Calculated properties

Crystal, Space group, Method, Enthalpy of mixing ΔH_mix from the P4mm end members K2Mg2AsBi and K2Mg2AsSb [meV per atom]
tetragonal K4Mg4As2BiSb, I4mm, r²SCAN+SOC, 0.478